According to PBE0-D4//rev-vdW-DF2, the sublimation Hf2(dmap)2(OiPr)6(s) → Hf2(dmap)2(OiPr)6(g) (ordered P-1 representation of a disordered molecular crystal, 2-formula-unit primitive cell, hypothetically packed as in the analogous Zr compound) (remark: the same calculation in rev-vdW-DF2 missed its lab check on differences between like compounds) has a vibrationless sublimation energy Δ_subE at 0 K of 128.8 kJ/mol, a sublimation enthalpy at 298 K from the static energy with a −2RT correction of 123.9 kJ/mol and a D4 term of the sublimation energy excluding zero-point and thermal effects of 158.9 kJ/mol.

According to r²SCAN-D4//rev-vdW-DF2, the sublimation 1/2 Ga2(C8H14BO)2(Me)4(s) → GaBC10H20O(g) (C8H14BO has SMILES [O-]B1C2CCCC1CCC2) (molecular crystal, space group Ibam, 2 formula units per primitive cell) (remark: the same calculation in rev-vdW-DF2 missed its lab check on differences between like compounds) has a vibrationless sublimation energy Δ_subE at 0 K of 175.2 kJ/mol and a sublimation enthalpy at 298 K from the static energy with a −2RT correction of 170.3 kJ/mol.

At the r²SCAN+rVV10//rev-vdW-DF2 level, solid Al(C14H28NSi3)(Et)2 (C14H28NSi3 has SMILES C[Si](C)(C)[C-]([Si](C)(C)C)[Si](C)(C)c1ccccn1) (P-1 phase, molecular solid, 2 formula units in each primitive cell) (remark: the same calculation in rev-vdW-DF2 missed its lab check on differences between like compounds) shows a vibrationless sublimation energy Δ_subE at 0 K of 139.1 kJ/mol and a sublimation enthalpy at 298 K from the static energy with a −2RT correction of 134.1 kJ/mol.

According to PBE0-D4//rev-vdW-DF2, solid Ti(C5Me5)(C6H13N2)(Me)2 (C6H13N2 has SMILES CCN=C(C)[N-]CC) (molecular crystal, space group P212121, 4 formula units per primitive cell, hypothetical packing copied from the Hf analogue) (remark: the same calculation in rev-vdW-DF2 missed its lab check on differences between like compounds) has a vibrationless sublimation energy Δ_subE at 0 K of 95.9 kJ/mol, a sublimation enthalpy at 298 K from the static energy with a −2RT correction of 91.0 kJ/mol and a D4 term of the sublimation energy excluding zero-point and thermal effects of 107.8 kJ/mol.